Calculated properties

We ran r²SCAN+rVV10 on CsYTe₂ (R3̄m) and found that its V/N is 39.0 Å^3/atom. We ran r²SCAN+rVV10 on Rb₆OSe₂ (P3̄m1) and found that its V/N is 32.0 Å^3/atom.